WMo8Pt3 (P2/m, #10), neutral Pt on the Mo site (PtMo) (site 4 of 5), 24-atom cell, from the pure elements / HSE06 hybrid DFT (remark: doubtful: it includes the strain energy of another functional's geometry) / defect formation energy -0.88 eV
Rh2CoAl4 (P4/mmm, #123), neutral Co on the Rh site (CoRh) (site 2 of 2), 28-atom cell, from the pure elements / r2SCAN meta-GGA / defect formation energy 1.33 eV
TiNbGaC (P63mc, #186), neutral Ga self-interstitial (Ga(i)), 32-atom cell, from the pure elements / PET-OMat-S (machine-learned potential) / defect formation energy 1.24 eV
Ti10PdSb5 (C2), neutral Ti-on-Sb antisite (next to 2 Pd and 8 Ti), 32-atom cell, from the pure elements / DFT (PBEsol) / defect formation energy 1.58 eV
WTiMo2Se8 (Pmm2), neutral Mo interstitial, 24-atom cell, from the pure elements / r2SCAN meta-GGA (remark: doubtful: it includes the strain energy of another functional's geometry) / defect formation energy 3.08 eV
Sc6IrSb2 (P31m, #157), neutral vacancy on the Sc sublattice (VSc) (12-fold site), 27-atom cell, from the pure elements / MACE-MPA-0 (machine-learned potential) / defect formation energy 1.82 eV
TiTa (P4/mmm, #123), neutral Ti on the Ta site (TiTa) (8-fold site), 32-atom cell, Ti-rich / r2SCAN+SOC / defect formation energy 0.26 eV
LaPt3Sn (P4mm), neutral La vacancy, 30-atom cell, from the pure elements / DFT (PBEsol) / defect formation energy 4.74 eV
CrCu7 (Fm-3m), neutral Cr vacancy, 32-atom cell, Cu-rich / optPBE-vdW / defect formation energy 1.11 eV
NbPd5Zn (P4/mmm), neutral Pd-on-Zn antisite, 28-atom cell, from the pure elements / r2SCAN meta-GGA / defect formation energy 2.23 eV
Cs2SrMnBr6 (P-3m1, #164), neutral vacancy on the Br sublattice (VBr), 30-atom cell, from the pure elements / MACE-MPA-0 (machine-learned potential) / defect formation energy 2.64 eV
Ba5Bi2P (P-1, #2), neutral vacancy on the Bi sublattice (VBi), 32-atom cell, from the pure elements / PET-OMat-S (machine-learned potential) / defect formation energy 2.72 eV
Mo2Ir3B5 (Imm2, #44), neutral C interstitial defect (C(i)), 50-atom cell, from the pure elements / PET-OMAD-S (machine-learned potential) / defect formation energy 2.93 eV
Li2MgZrSe4 (P2/m, #10), neutral Zr on the Mg site (ZrMg), 32-atom cell, from the pure elements / PET-OMat-S+D3(BJ) (machine-learned potential) / defect formation energy -0.64 eV
BaMnIrAs2 (I-4m2, #119), neutral vacancy on the Ba sublattice (VBa), 25-atom cell, from the pure elements / PET-OMat-S (machine-learned potential) (remark: not the ground state) / defect formation energy 2.10 eV
Au7Al3 (P63mc, #186), neutral vacancy on the Au sublattice (VAu) (7-fold site), 40-atom cell, Al-rich / HSE06 hybrid DFT (remark: doubtful: it includes the strain energy of another functional's geometry) / defect formation energy 0.46 eV
La2Ir4AlSn3 (P-4m2, #115), neutral Al on the Ir site (AlIr) (site 3 of 3), 30-atom cell, from the pure elements / HSE06 hybrid DFT (remark: doubtful: it includes the strain energy of another functional's geometry) / defect formation energy 0.64 eV
FeNiSb6 (C2/m), neutral Sb interstitial, 32-atom cell, from the pure elements / DFT (PBEsol) / defect formation energy 1.21 eV
In2GaBAs4 (Pmm2, #25), neutral O interstitial defect (O(i)), 32-atom cell, from the pure elements / DFT (PBEsol) / defect formation energy -2.50 eV
YNb2Al4 (I4/mmm, #139), neutral Al on the Nb site (AlNb), 28-atom cell, from the pure elements / OFR2 (remark: doubtful: it includes the strain energy of another functional's geometry) / defect formation energy 0.57 eV
RuWO5 (Pmma, #51), neutral vacancy on the O sublattice (VO) (next to 2 Ru and 1 W), 28-atom cell, from the pure elements / revTPSS (remark: doubtful: it includes the strain energy of another functional's geometry) / defect formation energy 3.17 eV
Mn2Fe9Co5 (P4/mmm, #123), neutral vacancy on the Mn sublattice (VMn) (site 1 of 2), 32-atom cell, from the pure elements / r2SCAN meta-GGA / defect formation energy 1.61 eV
HgZn7SeTe7 (Pm, #6), neutral vacancy on the Zn sublattice (VZn) (site 2 of 7), 32-atom cell, from the pure elements / rev-vdW-DF2 (remark: doubtful: it includes the strain energy of another functional's geometry) / defect formation energy 1.92 eV
Pt3Te8 (R-3, #148), neutral H interstitial defect (H(i)), 33-atom cell, Te-rich / HSE06 hybrid DFT (remark: doubtful: it includes the strain energy of another functional's geometry) / defect formation energy 0.43 eV
Sr2Ca6IrPd (Fm-3m), neutral N interstitial, 40-atom cell, from the pure elements / HSE06 hybrid DFT (remark: doubtful: it includes the strain energy of another functional's geometry) / defect formation energy -1.33 eV
TiNi2Ga (P4/mmm, #123), neutral Ga on the Ni site (GaNi), 32-atom cell, from the pure elements / SevenNet-l3i5 (machine-learned potential) / defect formation energy 0.65 eV
Ti2Ir2In (P4/mbm, #127), neutral In on the Ti site (InTi), 30-atom cell, from the pure elements / r2SCAN meta-GGA / defect formation energy 1.82 eV
LiMnSb (P4/nmm, #129), neutral Mn on the Sb site (MnSb), 24-atom cell, from the pure elements / DFT (PBEsol) (remark: doubtful) / defect formation energy 4.15 eV
GeSiC3 (Cm, #8), neutral Si on the Ge site (SiGe) (4-fold site), 30-atom cell, from the pure elements / DFT-LDA (remark: doubtful: it includes the strain energy of another functional's geometry) / defect formation energy -0.78 eV
HfTi4Al2C3 (R-3m, #166), neutral vacancy on the C sublattice (VC) (next to 3 Hf and 3 Ti), 40-atom cell, from the pure elements / r2SCAN meta-GGA / defect formation energy 2.84 eV
Mg5Sc4 (I4/mmm, #139), neutral Sc on the Mg site (ScMg) (next to 8 Mg and 4 Sc), 27-atom cell, Sc-rich / PET-OMat-S (machine-learned potential) / defect formation energy 0.53 eV
Ti2Pt9Ge (P4/mmm), neutral O interstitial, 24-atom cell, from the pure elements / DFT (PBEsol) / defect formation energy 4.24 eV